Computed values

Calculations on rhombohedral In2GaAl2As5 (R3m) with PET-MAD-S 1.6 (machine-learned potential) yield a Hill-averaged shear modulus GH of 32.70 GPa, a Young's modulus (Voigt–Reuss–Hill average) of 83.49 GPa, a Poisson's ratio from the Hill-averaged bulk and shear moduli of 0.277, an estimated Vickers hardness (empirical correlation) of 4.938 GPa, a polycrystalline longitudinal sound velocity of 4.684 km/s and an isotropic aggregate VS of 2.603 km/s.
Calculations on Bi3SbSe2STe3 (Cm) with PET-MAD-S 1.6+D3(BJ) (machine-learned potential) yield a Hill-averaged shear modulus GH of 12.66 GPa, a Young's modulus (Voigt–Reuss–Hill average) of 33.52 GPa, a maximum zone-centre vibrational frequency of the computational cell of 221.5 1/cm and a mixing energy relative to Bi3SbS3Te3 and Bi3SbSe3Te3 in the Cm structure of 4.339 meV per atom.
Calculations on rhombohedral Li2Ag (R3m) with MACE-MPA-0 (machine-learned potential) yield a Hill-averaged shear modulus GH of 8.84 GPa, a Young's modulus (Voigt–Reuss–Hill average) of 24.16 GPa, a c11 of 48.17 GPa, a c12 of 32.74 GPa, a c13 of 13.91 GPa and a c33 of 55.68 GPa.
With SevenNet-l3i5+D3(BJ) (machine-learned potential), we obtain for tetragonal LaY3O4I4 (I4mm) a Hill-averaged shear modulus GH of 19.27 GPa, a Young's modulus (Voigt–Reuss–Hill average) of 48.02 GPa, a maximum zone-centre vibrational frequency of the computational cell of 545.4 1/cm, a mixing energy relative to LaOI and YOI in the P4/nmm structure of 11.77 meV per atom and a Poisson's ratio from the Hill-averaged bulk and shear moduli of 0.246.
With PET-MAD-S 1.6 (machine-learned potential), we obtain for monoclinic In2GaPAs2 (Cm) a Hill-averaged shear modulus GH of 32.04 GPa, a Young's modulus (Voigt–Reuss–Hill average) of 81.79 GPa, a Poisson's ratio from the Hill-averaged bulk and shear moduli of 0.276, an estimated Vickers hardness (empirical correlation) of 4.839 GPa, a polycrystalline longitudinal sound velocity of 4.464 km/s and an isotropic aggregate VS of 2.482 km/s.
Calculations on rhombohedral Na2Sr6BiSbO12 (R-3) with SevenNet-0+D3(BJ) (machine-learned potential) yield a Hill-averaged shear modulus GH of 48.90 GPa, a Young's modulus (Voigt–Reuss–Hill average) of 124.2 GPa, a maximum zone-centre vibrational frequency of the computational cell of 621.2 1/cm, a mixing energy relative to NaSr3BiO6 and NaSr3SbO6 in the R-3c structure of 0.870 meV per atom, a Poisson's ratio from the Hill-averaged bulk and shear moduli of 0.270 and a polycrystalline longitudinal sound velocity of 5.316 km/s.
With MACE-MPA-0 (machine-learned potential), we obtain for Cs5RbO2Br2 (I4/mmm) a Hill-averaged shear modulus GH of 10.17 GPa, a Young's modulus (Voigt–Reuss–Hill average) of 25.82 GPa, a maximum zone-centre vibrational frequency of the computational cell of 253.6 1/cm, a Poisson's ratio from the Hill-averaged bulk and shear moduli of 0.269, a polycrystalline longitudinal sound velocity of 2.835 km/s and an isotropic aggregate VS of 1.593 km/s.
With PET-MAD-S 1.6+D3(BJ) (machine-learned potential), we obtain for trigonal BiSbI6 (P312) a Hill-averaged shear modulus GH of 6.34 GPa, a Young's modulus (Voigt–Reuss–Hill average) of 15.93 GPa, a c11 of 25.92 GPa, a c12 of 7.22 GPa, a c13 of 4.16 GPa and a c33 of 17.72 GPa.
Calculations on SnGeSi2O8 (Pm) with MACE-MPA-0 (machine-learned potential) yield a Hill-averaged shear modulus GH of 140.2 GPa, a Young's modulus (Voigt–Reuss–Hill average) of 349.2 GPa, a maximum zone-centre vibrational frequency of the computational cell of 855.2 1/cm and a mixing energy relative to GeSiO4 and SnSiO4 in the Pmn21 structure of 15.56 meV per atom.
Calculations on triclinic SnSiGe2O8 (P-1) with SevenNet-0 (machine-learned potential) yield a Hill-averaged shear modulus GH of 118.2 GPa, a Young's modulus (Voigt–Reuss–Hill average) of 299.2 GPa, a maximum zone-centre vibrational frequency of the computational cell of 801.8 1/cm, a mixing energy relative to SnGe3O8 and SnSi3O8 in the C2/m structure of 9.851 meV per atom, a Poisson's ratio from the Hill-averaged bulk and shear moduli of 0.266 and a polycrystalline longitudinal sound velocity of 7.967 km/s.
Calculations on monoclinic YScTa2O8 (P2) with PBEsol yield a Hill-averaged shear modulus GH of 49.87 GPa, a Young's modulus (Voigt–Reuss–Hill average) of 133.0 GPa, a maximum zone-centre vibrational frequency of the computational cell of 810.4 1/cm, a mixing energy relative to YTaO4 and ScTaO4 in the P2/c structure of 21.51 meV per atom, a Poisson's ratio from the Hill-averaged bulk and shear moduli of 0.334 and a polycrystalline longitudinal sound velocity of 5.286 km/s.
With PET-MAD-S 1.6 (machine-learned potential), we obtain for zinc-blende CdS (F-43m) a Hill-averaged shear modulus GH of 14.44 GPa, a Young's modulus (Voigt–Reuss–Hill average) of 40.12 GPa, a c11 of 70.24 GPa, a c12 of 55.68 GPa, a c44 of 22.77 GPa and a Poisson's ratio from the Hill-averaged bulk and shear moduli of 0.390. Measurements on CdS (P63mc) find a shear modulus of 15 GPa, a Young's modulus of 45 GPa and a Poisson's ratio of 0.38.
With PBEsol+D3(BJ), we obtain for cubic Zn4SeS3 (P-43m) a Hill-averaged shear modulus GH of 33.49 GPa, a Young's modulus (Voigt–Reuss–Hill average) of 88.20 GPa, a c11 of 107.8 GPa, a c12 of 66.45 GPa, a c44 of 46.28 GPa and a Poisson's ratio from the Hill-averaged bulk and shear moduli of 0.317.
With PET-OMat-S (machine-learned potential), we obtain for rhombohedral Zr3CN (R3c) a Hill-averaged shear modulus GH of 95.32 GPa, a Young's modulus (Voigt–Reuss–Hill average) of 242.2 GPa, a c11 of 299.9 GPa, a c12 of 115.5 GPa, a c13 of 107.8 GPa and a c33 of 320.9 GPa.
With PBE+D4, we obtain for monoclinic Al4BAs4Sb (Cm) a Hill-averaged shear modulus GH of 44.16 GPa, a Young's modulus (Voigt–Reuss–Hill average) of 110.8 GPa, a Poisson's ratio from the Hill-averaged bulk and shear moduli of 0.255 and an estimated Vickers hardness (empirical correlation) of 6.668 GPa.
Calculations on HfTaNbTiO8 (Cmm2) with SevenNet-l3i5 (machine-learned potential) yield a Hill-averaged shear modulus GH of 75.12 GPa, a Young's modulus (Voigt–Reuss–Hill average) of 199.7 GPa, a maximum zone-centre vibrational frequency of the computational cell of 636.6 1/cm, a mixing energy relative to HfNb2TiO8 and HfTa2TiO8 in the Cmm2 structure of -6.245 meV per atom, a Poisson's ratio from the Hill-averaged bulk and shear moduli of 0.330 and a polycrystalline longitudinal sound velocity of 6.404 km/s.